{"compound": "rhombohedral Al₈As₃Sb₅", "space_group": "R3m", "method": "HSE06", "lattice parameter along the a axis [Å]": 4.234, "c [Å]": 83.04, "ρ_calc [g/cm³]": 4.055, "average nearest-neighbor distance [Å]": 2.560, "shortest bond length from Sb to its first coordination sphere [Å]": 2.624, "longest Sb bond length in the first coordination shell [Å]": 2.665}